the gas-phase ion-pair formation e⁻ + MgCp(OSiMe3) → MgCp⁺ + OSiMe3⁻ + e⁻ was studied in r2SCAN-D4//ωB97X-D3(BJ) (remark: not checked against measurements), where its minimum energy thermochemically required for the reaction at 0 K equals 8.62 eV.
Within CCSD(T)//ωB97X-D3(BJ), the gas-phase dissociative ionization e⁻ + AsMe2(NEtMe) → AsMe2⁺ + NEtMe + 2 e⁻ (remark: not checked against measurements) is found to have a minimum energy thermochemically required for the reaction at 0 K of 10.34 eV.
Within CCSD(T)//ωB97X-D3(BJ), the gas-phase dissociative electron attachment e⁻ + GeCl2(NMe2) → GeCl(NMe2) + Cl⁻ (remark: not checked against measurements) is found to have a minimum energy thermochemically required for the reaction at 0 K of -1.63 eV.